DFT results

a 6-atom Ru cluster on Ag(111), unreacted with the surface | DFT (PBEsol) (remark: the same calculation in r2SCAN+rVV10 missed its lab check; the program warned about an electronic state) | energy of the heaped or upright form less the flat-lying form: -0.84 eV
4-atom Cu cluster on hydroxylated monoclinic HfO2(-111), with 2.3 terminal OH and 2.3 bridging OH per nm², non-reacted adsorption configuration | HSE06+D3(BJ)//r2SCAN+rVV10 (remark: the same calculation in r2SCAN+rVV10 missed its lab check) | energy of the heaped or upright form less the flat-lying form: 0.77 eV
Rh_5 on single-layer MoTe2, non-reacted adsorption configuration | rev-vdW-DF2 (remark: the same calculation in r2SCAN+rVV10 missed its lab check; the flat form isn't level) | energy of the heaped or upright form less the flat-lying form: -0.58 eV
W_2 on single-layer WSe2, non-reacted adsorption configuration | r2SCAN+rVV10 (remark: this method missed its lab check; rests on an intact structure that is metastable against reacting with the surface) | energy of the heaped or upright form less the flat-lying form: 0.04 eV
a 3-atom Ag cluster on W(110), unreacted with the surface | RPBE (remark: the same calculation in r2SCAN+rVV10 missed its lab check; the heaped form may be barely stable, or a saddle) | energy of the heaped or upright form less the flat-lying form: 1.00 eV
a 4-atom Ag cluster on bare wurtzite ZnO(10-10), unreacted with the surface | HSE06+D3(BJ)//r2SCAN+rVV10 (remark: the same calculation in r2SCAN+rVV10 missed its lab check) | energy of the heaped or upright form less the flat-lying form: 0.47 eV
clean W-terminated WC(0001) surface with an adsorbed Ni_5 cluster, non-reacted adsorption configuration | r2SCAN+rVV10 (remark: this method missed its lab check) | energy of the heaped or upright form less the flat-lying form: 1.57 eV
cluster of 5 Cu atoms on the bare AlN(10-10) surface, non-reacted adsorption configuration | DFT (PBEsol) (remark: the same calculation in r2SCAN+rVV10 missed its lab check) | energy of the heaped or upright form less the flat-lying form: 0.39 eV
cluster of 5 Ti atoms on the bare TiC(100) surface, non-reacted adsorption configuration | RPBE (remark: the same calculation in r2SCAN+rVV10 missed its lab check; rests on an intact structure that is metastable against reacting with the surface; the program warned about an electronic state) | energy of the heaped or upright form less the flat-lying form: 0.81 eV
3-atom Bi cluster adsorbed on H-passivated Si(100)-2×1, one H bonded to every dimer atom, non-reacted adsorption configuration | rev-vdW-DF2 (remark: the same calculation in r2SCAN+rVV10 missed its lab check; rests on an intact structure that is metastable against reacting with the surface) | energy of the heaped or upright form less the flat-lying form: -0.04 eV
5-atom Ag cluster on Ru(0001), with a full layer of H in fcc hollows, non-reacted adsorption configuration | r2SCAN+rVV10 (remark: this method missed its lab check) | energy of the heaped or upright form less the flat-lying form: -0.12 eV
a 5-atom Ru cluster on bare NiAl(110), unreacted with the surface | RPBE (remark: the same calculation in r2SCAN+rVV10 missed its lab check; its magnetic state differs between methods) | energy of the heaped or upright form less the flat-lying form: 0.93 eV
Mo_4 on the (101) face of α-cristobalite SiO2, single silanol number 4.9 OH/nm², non-reacted adsorption configuration | HSE06+D3(BJ)//r2SCAN+rVV10 (remark: the same calculation in r2SCAN+rVV10 missed its lab check; may include a change of the surface itself; rests on an intact structure that is metastable against reacting with the surface; the flat form isn't level) | energy of the heaped or upright form less the flat-lying form: 0.57 eV
Al_6 adsorbed on a 2D h-BN monolayer, non-reacted adsorption configuration | HSE06+D3(BJ)//r2SCAN+rVV10 (remark: the same calculation in r2SCAN+rVV10 missed its lab check) | energy of the heaped or upright form less the flat-lying form: -0.55 eV
Sb_5/NH-TiN(111) (full NH layer on the next N sites), non-reacted adsorption configuration | DFT (PBEsol) (remark: the same calculation in r2SCAN+rVV10 missed its lab check; an idealized termination) | energy of the heaped or upright form less the flat-lying form: 0.05 eV
Ir_2 cluster adsorbed on a freestanding MoS2 monolayer with a top-side S vacancy concentration of 1/16, non-reacted adsorption configuration | HSE06+D3(BJ)//r2SCAN+rVV10 (remark: the same calculation in r2SCAN+rVV10 missed its lab check; only one of the forms has an atom in the vacancy) | energy of the heaped or upright form less the flat-lying form: 3.30 eV
3-atom Cu cluster on bare Si0.5Ge0.5(100), with buckled dimers (p(2×2)), non-reacted adsorption configuration | rev-vdW-DF2 (remark: the same calculation in r2SCAN+rVV10 missed its lab check; may include a change of the surface itself; an atom lies within the surface) | energy of the heaped or upright form less the flat-lying form: 0.13 eV
a 4-atom Ag cluster on θ-TaN(0001), with a full layer of NH in the places of the next N, unreacted with the surface | RPBE (remark: the same calculation in r2SCAN+rVV10 missed its lab check; a larger cell may hold a lower, longer shape; an idealized termination) | energy of the heaped or upright form less the flat-lying form: -0.06 eV
cluster of 5 Co atoms on Cu(100), non-reacted adsorption configuration | r2SCAN+rVV10 (remark: this method missed its lab check) | energy of the heaped or upright form less the flat-lying form: 0.25 eV
cluster of 4 W atoms on Ta(110), non-reacted adsorption configuration | RPBE (remark: the same calculation in r2SCAN+rVV10 missed its lab check) | energy of the heaped or upright form less the flat-lying form: 1.93 eV
a 4-atom W cluster on β-Si3N4(10-10) with 4.5 NH2 and 4.5 NH per nm², unreacted with the surface | HSE06+D3(BJ)//r2SCAN+rVV10 (remark: the same calculation in r2SCAN+rVV10 missed its lab check; rests on an intact structure that is metastable against reacting with the surface; the flat form isn't level) | energy of the heaped or upright form less the flat-lying form: -0.33 eV
a 4-atom Al cluster on bare GaAs(110), unreacted with the surface | HSE06+D3(BJ)//r2SCAN+rVV10 (remark: the same calculation in r2SCAN+rVV10 missed its lab check; may include a change of the surface itself; the program warned about an electronic state; the flat form isn't level) | energy of the heaped or upright form less the flat-lying form: 0.01 eV
a 5-atom Ta cluster on bare tetragonal W2N(001), of the β-Mo2N type, unreacted with the surface | RPBE (remark: the same calculation in r2SCAN+rVV10 missed its lab check; rests on an intact structure that is metastable against reacting with the surface; the surface is metastable, as it has a lower form) | energy of the heaped or upright form less the flat-lying form: 0.08 eV
cluster of 5 Ta atoms on the bare TaC(100) surface, non-reacted adsorption configuration | DFT (PBEsol) (remark: the same calculation in r2SCAN+rVV10 missed its lab check) | energy of the heaped or upright form less the flat-lying form: 0.03 eV
Co_5 on single-layer MoSe2, non-reacted adsorption configuration | DFT (PBEsol) (remark: the same calculation in r2SCAN+rVV10 missed its lab check; rests on an intact structure that is metastable against reacting with the surface; the flat form isn't level) | energy of the heaped or upright form less the flat-lying form: -1.26 eV
a 6-atom Sb cluster on bare GaN(10-10), unreacted with the surface | DFT (PBEsol) (remark: the same calculation in r2SCAN+rVV10 missed its lab check; a larger cell may hold a lower, longer shape; the flat form isn't level) | energy of the heaped or upright form less the flat-lying form: -0.58 eV
a 2-atom Rh cluster on hydroxylated α-Al2O3(0001), with 15.3 bridging OH per nm², unreacted with the surface | HSE06+D3(BJ)//r2SCAN+rVV10 (remark: the same calculation in r2SCAN+rVV10 missed its lab check) | energy of the heaped or upright form less the flat-lying form: -0.11 eV
cluster of 5 Al atoms on the bare InP(110) surface, non-reacted adsorption configuration | rev-vdW-DF2 (remark: the same calculation in r2SCAN+rVV10 missed its lab check; may include a change of the surface itself; rests on an intact structure that is metastable against reacting with the surface; the flat form isn't level) | energy of the heaped or upright form less the flat-lying form: 0.20 eV
a 2-atom Pt cluster on graphene, unreacted with the surface | rev-vdW-DF2 (remark: the same calculation in r2SCAN+rVV10 missed its lab check) | energy of the heaped or upright form less the flat-lying form: -0.16 eV
cluster of 4 Rh atoms on the bare RuO2(110) surface, non-reacted adsorption configuration | DFT (PBEsol) (remark: the same calculation in r2SCAN+rVV10 missed its lab check; the slab's magnetism may be an artefact; its magnetic state differs between methods) | energy of the heaped or upright form less the flat-lying form: 0.81 eV
cluster of 5 Ir atoms on the bare ZrN(100) surface, non-reacted adsorption configuration | DFT (PBEsol) (remark: the same calculation in r2SCAN+rVV10 missed its lab check; the flat form isn't level) | energy of the heaped or upright form less the flat-lying form: -1.75 eV